DFT results

| crystal | case | functional | remark | core-level C 1s binding energy (from the vacuum level of the adsorbate-free surface, calibrated to one measured line) [eV] |
|---|---|---|---|---|
| dried a-SiO2 with strained, exposed Si atoms and 1.4 free OH groups per nm² | C atom (in CF2; bonded to 2 F, and to O and Si of the surface) of reacted CF2 (inserted into a surface Si-O bond), coverage 0.69 × 10¹⁴ cm⁻² | r²SCAN ΔSCF on r²SCAN+rVV10 geometries | its lab check passed, but had no case like this; one small patch, and a learned potential made the glass; the surface is metastable, as it has a lower form; other products may be lower | 296.48 |